Q: What does r2SCAN+rVV10 give for the polar Pca2₁ phase of ZrO2 with 6.25 cat.% Yb and compensating vacancies on 1.56% of O sites (stress-free, one quasi-random Zr30Yb2O63 cell)?
A: The Born effective charge Z* of Yb (average) is 3.90 e, the Born effective charge Z* of Zr (average) is 5.34 e and the Born effective charge Z* of O (average) is -2.67 e.

Q: What does r2SCAN+rVV10 give for the polar Pca2₁ phase of ZrO2 with 18.8 cat.% Yb and compensating vacancies on 4.69% of O sites (stress-free, one quasi-random Zr26Yb6O61 cell) (remark: the polar phase is strongly distorted)?
A: The Born effective charge Z* of Yb (average) is 3.89 e, the Born effective charge Z* of Zr (average) is 5.29 e and the Born effective charge Z* of O (average) is -2.64 e.

Task: estimate the r2SCAN+rVV10 result for monoclinic HfO2, space group P21/c, doped with ytterbium (12.5% of cation sites) and containing 3.12% compensating oxygen vacancies (stress-free, one quasi-random Hf28Yb4O62 cell).
Answer: Born effective charge Z* of Yb (average) 3.81 e, Born effective charge Z* of Hf (average) 5.06 e and Born effective charge Z* of O (average) -2.53 e

Task: estimate the r2SCAN+rVV10 result for monoclinic HfO2, space group P21/c, doped with ytterbium (6.25% of cation sites) and containing 1.56% compensating oxygen vacancies (stress-free, one quasi-random Hf30Yb2O63 cell).
Answer: Born effective charge Z* of Yb (average) 3.81 e, Born effective charge Z* of Hf (average) 5.10 e and Born effective charge Z* of O (average) -2.55 e